First-principles data

With PBEsol, we obtain for SrYScTe4 [P2/m] a polycrystalline longitudinal elastic wave velocity v_l of 3.502 km s⁻¹, a transverse sound velocity v_t of the polycrystalline aggregate of 2.013 km s⁻¹ and a θ_D from elastic constants of 204.3 K.
With HISS, we obtain for AgTaCl6 [R-3] (at 1.5 GPa) a computed E_gap of 3.7 eV.
With PET-OMat-S (machine-learned potential), we obtain for KSnBr3 [R3c] a bulk modulus B_0 of 5 GPa.
Calculations on MgCd2Te3 [P3m1] with WC yield a computed minimum direct band gap of 0.897 eV.
Calculations on BaFe2C2 [I4/mmm] (-1.5% biaxial strain in the (001) plane) with HSE06 yield a volume of 13 Å³/atom.
Calculations on Li2SrCaAs2 [P-3m1] with PBEsol yield a volume of 22 Å³/atom.
With optB88-vdW, we obtain for CdPbO3 [R-3] a volume of 15 Å³/atom.
Calculations on YSeF [C2/m] with EV93 yield a ⟨ε_∞⟩ of 5.203 and a polarization-averaged long-wavelength refractive index of 2.281.
With r2SCAN, we obtain for SnGeSi [C2/m] (-0.8% biaxial strain in the (100) plane) a computed E_gap of 0.2 eV.
With rev-vdW-DF2, we obtain for Ti2RuZn [P4/mmm] (-1% uniaxial strain along [001]) a volume of 15 Å³/atom.
Calculations on NbSnS2Se2 [P-3m1] (-2.4% biaxial strain in the (0001) plane) with r²SCAN+D3(BJ) yield a mean density of states in a window of roughly ±0.2 eV centred on E_F of 0.330 states/eV per atom, a strain energy of 14.15 meV per atom and a half-trace of the in-plane stress tensor (compression negative) of -4.372 GPa.
With PET-MAD-S 1.6 (machine-learned potential), we obtain for RbKF2 [Fm-3m] a volume of 18 Å³/atom.
Calculations on V5W4 [P-3m1] with r2SCAN yield an electron-phonon resistivity at 300 K of 12 μΩ cm.
Calculations on HfRh2Co [P4/mmm] with MACE-MPA-0 (machine-learned potential) yield a volume of 15 Å³/atom.
With PBEsol+D3, we obtain for Rb2SBr6 [Fm-3m] a computed minimum direct band gap of 1.441 eV.
With PET-MAD-S 1.6 (machine-learned potential), we obtain for MgZn3TeSe3 [Pm] a G_H of 24.43 GPa, a Hill Young's modulus E_H of 63.46 GPa, a Hill-averaged Poisson ratio of 0.299, a polycrystalline longitudinal elastic wave velocity v_l of 4.191 km s⁻¹, a transverse sound velocity v_t of the polycrystalline aggregate of 2.244 km s⁻¹ and a θ_D from elastic constants of 255.1 K.